Simulation summary

[HSE06] wurtzite AlN (space group P63mc), Fe on Al's site, charge -1, spin 2, about Cs symmetry, nucleus: Al with 4 N at 1.86 to 1.90 Å, 3.05 Å from the atom with the most spin (remark: the isotropic part lacks core polarization): isotropic ²⁷Al hyperfine coupling a = 3.08 MHz, axial ²⁷Al hyperfine coupling b (A∥ = a + 2b) = 0.70 MHz
[r2SCAN on HSE06 geometries] α-aluminium oxide (space group #167), Ta interstitial defect, charge 0, spin 1/2, about C1 symmetry, nucleus: Al with 5 O at 1.84 to 2.09 Å, 2.58 Å from the atom with the most spin (remark: the isotropic part lacks core polarization): isotropic ²⁷Al hyperfine coupling a = -103 MHz, axial ²⁷Al hyperfine coupling b (A∥ = a + 2b) = -1.99 MHz